DFT results

Formula; Symmetry; System; Functional; Remark; Calculated band gap Eg [eV]
TiSeTe; -; nanosheet; revPBE; -; 0.00
Ga2In2PAs3; Pm, monoclinic; -1.2% (001) biaxial strain; DFT (PBEsol); doubtful: the gap is so narrow that the bands may be crossed or inverted; 0.08
Ga5InP6; Cm, monoclinic; (001)-plane biaxial strain: +3%, cell clamped out of plane; DFT-LDA; -; 0.57
Sc2Ge2Te5; P-3m1; +2.4% biaxial strain in the (0001) plane, other dimensions held; DFT-LDA; -; 0.71